1. MoReSe₄ [No. 187]: rev-vdW-DF2 DOS near EF (about ±0.2 eV) 0.592 states/eV per atom, spin polarization ratio near the Fermi energy 9.71 %, largest atomic spin magnetic moment 0.285 μB